Calculated properties

monoclinic HfO2 (P21/c), N on O's site next to Nb on Hf's site, charge -1, spin 1/2, on the O site with 4 Hf at a mean 2.20 Å, about C1 symmetry, nucleus: O with 2 Hf at 2.01 to 2.14 Å and 1 Nb at 2.05 Å, 2.05 Å from the atom with the most spin / r2SCAN on HSE06 geometries (remark: the sign means little, as η is near 1) / CQ(¹⁷O): -1.54 MHz